First-principles data

MACE-MPA-0 (machine-learned potential) run on rocksalt tantalum carbide in #225, V_C^{0}, 32-atom cell, Ta-rich growth conditions finished: defect formation energy = -1.05 eV
rev-vdW-DF2 run on Sn2BiSb3Te8 in #8, ultrathin sheet, number of layers: 1 finished: theoretical minimum direct energy gap = 0.858 eV